Calculated properties

[r2SCAN] amorphous Ga-Zn oxide (Ga:Zn = 1:2), Zn atom (bonded to 4 O; 3.94 Å from the defect) at an O vacancy holding one H (charge -1; as H on metal; the missing O was bonded to 2 Ga and 1 Zn; nearest metals Zn at 1.8 Å, Ga at 1.9 Å, Ga at 2.1 Å, Zn at 2.7 Å and Ga at 3.4 Å) (remark: not checked against measurements; a learned potential made the glass; metals trap two of the electrons, and in HSE06 such forms are almost never as stable as charge +1; without the cell's charged background, about 0.2 eV higher per unit of positive charge; with the core hole its sign may differ): initial-state Zn 1s core-level shift (CLS) from the mean Zn binding energy in the defect-free film = -0.28 eV, Zn 1s BE shift (initial state only, same atom, defective minus pristine) = -0.25 eV
[r2SCAN] a-InZnO (In:Zn = 1:2), Zn atom (bonded to 5 O; 3.65 Å from the defect) at interstitial H (charge -1; as H on metal; nearest metals Zn at 1.8 Å, In at 1.9 Å, In at 2.3 Å, Zn at 2.8 Å and Zn at 3.2 Å) (remark: not checked against measurements; a learned potential made the glass; usually not the lowest form at this charge; includes a lasting rearrangement of the glass; without the cell's charged background, about 0.2 eV higher per unit of positive charge; with the core hole its sign may differ): initial-state Zn 1s core-level shift (CLS) from the mean Zn binding energy in the defect-free film = -0.20 eV, Zn 1s BE shift (initial state only, same atom, defective minus pristine) = 0.12 eV